HSE06+D3(BJ) run on an O dangling bond (backed by two Hf) with Cl in place of the O near the interface of amorphous HfO2 on monolayer WSe2, 1.5 Å into the amorphous HfO2 from interface 1 (remark: one site in one model; not checked against measurements) finished: passivation reaction energy (negative if exothermic) exchanging atoms with Cl2 molecules and O2 molecules (Fermi level at mid-gap of monolayer WSe2) = 1.12 eV
r2SCAN run on an O dangling bond (backed by one Si) with Cl in place of the O near the interface of SiO2 on Si(001) (model 3), 5.4 Å into the amorphous SiO2 from interface 1 (remark: one site in one model; not checked against measurements) finished: passivation reaction energy (negative if exothermic) exchanging atoms with Cl2 molecules and O2 molecules (Fermi level at mid-gap of Si) = -0.42 eV